Simulation summary

At the DFT-r2SCAN level, Zr2Co3Ni intermetallic [R-3m, rhombohedral] (biaxially strained by +0.75% in the (10-10) plane) shows a DOS within ~0.2 eV of E_F of 1.241 states/eV per atom, an E_strain of 1.704 meV per atom and a mean in-plane stress (negative in compression) of 2.568 GPa.
At the DFT (LDA) level, CuAl2-type Ta2Ni [I4/mcm, tetragonal] shows a DOS within ~0.2 eV of E_F of 1.011 states/eV per atom.
According to r2SCAN+SOC, LaOs2Hg2C (lanthanum osmium mercury carbide) [P4/mmm, tetragonal] (using the LaOs2Zn2C cell parameters) has a DOS within ~0.2 eV of E_F of 0.478 states/eV per atom.
At the DFT-PBEsol level, MnIr2Si (manganese iridium silicide) [Fm-3m, cubic] shows a DOS within ~0.2 eV of E_F of 0.585 states/eV per atom, an average band velocity magnitude at E_F of 2.980 10⁵ m/s, a spin polarisation near the Fermi level of 3.79 % and a highest spin moment of any atom of 3.586 μB.
At the SOGGA level, Ta5AgIn4 intermetallic [P4/mmm, tetragonal] shows a DOS within ~0.2 eV of E_F of 0.569 states/eV per atom.
At the DFT-PBEsol level, Mg3Y3PtCu2 intermetallic [P-62m, hexagonal] (P = 4 GPa) shows a DOS within ~0.2 eV of E_F of 0.975 states/eV per atom.
According to AM05, RuRhNiIr [Cmm2] has a DOS within ~0.2 eV of E_F of 1.719 states/eV per atom and an average band velocity magnitude at E_F of 2.984 10⁵ m/s.
At the DFT-PBEsol level, Zr3Ir2RhIn3 intermetallic [P-62m, hexagonal] (using the Zr3Ir2RhAl3 cell parameters) shows a DOS within ~0.2 eV of E_F of 0.516 states/eV per atom.
At the rev-vdW-DF2 level, Ta2VS6 (tantalum vanadium sulfide) [P-31m, trigonal] shows a DOS within ~0.2 eV of E_F of 0.512 states/eV per atom, a spin polarisation near the Fermi level of 25.63 % and a highest spin moment of any atom of 1.123 μB.
According to DFT (LDA), Ag2CeN2 [P-3m1] has a DOS within ~0.2 eV of E_F of 0.200 states/eV per atom.
According to rev-vdW-DF2, B3N2As [Fmm2, orthorhombic] (using the B3N2P cell parameters) has a DOS within ~0.2 eV of E_F of 0.132 states/eV per atom.
At the DFT-r2SCAN level, Nb3Cr3Ge2 [R32] (on the lattice of V3Cr3Ge2) shows a DOS within ~0.2 eV of E_F of 0.411 states/eV per atom.
According to WC, In2GaP2As [Immm, orthorhombic] (P = 5 GPa) has a DOS within ~0.2 eV of E_F of 0.506 states/eV per atom.
According to BEEF-vdW, Fe2Pt7 intermetallic [P-31m, trigonal] (+1% strain applied along the [0001] axis) has a DOS within ~0.2 eV of E_F of 0.889 states/eV per atom, a spin polarisation near the Fermi level of -27.21 % and a highest spin moment of any atom of 3.107 μB.
At the WC level, TiCoNi2Ge2 (titanium cobalt nickel germanide) [P4mm, tetragonal] shows a DOS within ~0.2 eV of E_F of 1.170 states/eV per atom, a spin polarisation near the Fermi level of -22.30 % and a highest spin moment of any atom of 0.863 μB.
At the DFT-PBEsol level, Au4InSn2Sb (gold indium tin antimonide) [Pmm2, orthorhombic] shows a DOS within ~0.2 eV of E_F of 0.407 states/eV per atom.
According to MS-B86bl, Ag5In2Sn intermetallic [I4/mmm, tetragonal] has a DOS within ~0.2 eV of E_F of 0.316 states/eV per atom.
According to rev-vdW-DF2, ZrPd6Bi intermetallic [P4/mmm, tetragonal] has a DOS within ~0.2 eV of E_F of 0.449 states/eV per atom.
According to HSEsol, Rh4Fe [R-3m] has a DOS within ~0.2 eV of E_F of 0.680 states/eV per atom, a spin polarisation near the Fermi level of -12.57 % and a highest spin moment of any atom of 3.471 μB.
At the DFT-r2SCAN level, RuPt6Ni [P4/mmm] shows a DOS within ~0.2 eV of E_F of 1.078 states/eV per atom, a spin polarisation near the Fermi level of -4.43 % and a highest spin moment of any atom of 1.963 μB.
According to vdW-DF-cx, Ag3Ni intermetallic [P4/mmm, tetragonal] has a DOS within ~0.2 eV of E_F of 0.612 states/eV per atom and an average band velocity magnitude at E_F of 4.940 10⁵ m/s.
According to DFT-r2SCAN, VZnGa2 [I-4m2] (+2.4% uniaxial strain along [001]) has a DOS within ~0.2 eV of E_F of 0.417 states/eV per atom, an average band velocity magnitude at E_F of 4.309 10⁵ m/s, an E_strain of 5.303 meV per atom and a uniaxial stress (tension positive) of 4.870 GPa.
At the DFT-HSE06 level, La2PdNiSn2 intermetallic [P-6m2, hexagonal] shows a DOS within ~0.2 eV of E_F of 0.736 states/eV per atom, a Voigt–Reuss–Hill shear modulus of 30.16 GPa, an E_Hill of 79.40 GPa, a stiffness matrix element C11 of 142.2 GPa, a stiffness matrix element C12 of 83.21 GPa and a stiffness matrix element C13 of 55.58 GPa.
At the DFT-HSE06 level, AlB2 [P6/mmm] (+3% uniaxial strain along [11-20], other dimensions held) shows a DOS within ~0.2 eV of E_F of 0.105 states/eV per atom, an E_strain of 13.90 meV per atom and a uniaxial stress (tension positive) of 17.08 GPa.
At the vdW-DF3-opt1 level, Pb4SiC3 [P-6m2, hexagonal] shows a DOS within ~0.2 eV of E_F of 0.460 states/eV per atom.
According to DFT (LDA), CoNiCl6 [P-31m] (+3% uniaxial strain along [0001]) (remark: doubtful: the average over energy may be far from the value at the Fermi level itself, and can even change the other way) has a DOS within ~0.2 eV of E_F of 0.534 states/eV per atom.
According to DFT-r2SCAN, Ag2SnSbS4 [P2/m, monoclinic] has a DOS within ~0.2 eV of E_F of 0.199 states/eV per atom.
According to mBEEF, Pd2CuGa intermetallic [P4/mmm, tetragonal] has a DOS within ~0.2 eV of E_F of 0.182 states/eV per atom and an average band velocity magnitude at E_F of 6.512 10⁵ m/s.
According to r2SCAN-L, CaFe2C2 (calcium iron carbide) [I4/mmm, tetragonal] (P = 4 GPa) has a DOS within ~0.2 eV of E_F of 0.561 states/eV per atom.
At the DFT-r2SCAN level, MnFe3PtNi3 intermetallic [Imm2, orthorhombic] (biaxially strained by -1% in the (001) plane) shows a DOS within ~0.2 eV of E_F of 0.619 states/eV per atom, a spin polarisation near the Fermi level of -57.16 %, a highest spin moment of any atom of 3.664 μB, an E_strain of 1.691 meV per atom and a mean in-plane stress (negative in compression) of -2.141 GPa.
At the GFN1-xTB (tight binding) level, TiPt2S2Se4 [P3m1, trigonal] (P = 0.5 GPa) (remark: doubtful: it relaxed to a cell whose proportions differ from the given one's by over 8%) shows a DOS within ~0.2 eV of E_F of 1.181 states/eV per atom.
According to HISS, Gd4BiSbN4 [P4/mmm, tetragonal] has a DOS within ~0.2 eV of E_F of 0.282 states/eV per atom, a spin polarisation near the Fermi level of 46.89 % and a highest spin moment of any atom of 6.933 μB.